Computed values

Crystal & Symmetry & Case & Functional & Volume [Å³ per atom] \\
\hline
Cd2AsCl & P3m1 & at a pressure of 1.5 GPa & GGA-PBEsol & 27.1 \\